Task: estimate the rev-vdW-DF2 result for MgGeO3 (P21/m) (remark: doubtful).
Answer: energy relative to the R3̄ phase 61.98 meV/atom

Task: estimate the optB86b-vdW result for CdSnO₃ (R3c, rhombohedral) (remark: doubtful: it includes the strain energy of another functional's geometry).
Answer: energy relative to the R3̄ phase 17.96 meV/atom

Task: estimate the HSE06 result for KTaF₆ (R3̄m, rhombohedral) (remark: doubtful: it includes the strain energy of another functional's geometry).
Answer: energy relative to the R3̄ phase 31.22 meV/atom

Q: What does LDA give for CaGeF₆ (R3̄m, rhombohedral) (remark: doubtful: it includes the strain energy of another functional's geometry)?
A: The energy relative to the R3̄ phase is 48.77 meV/atom.

Q: What does PBEsol give for ZnGeO3 (Amm2)?
A: The energy relative to the R3̄ phase is 83.24 meV/atom.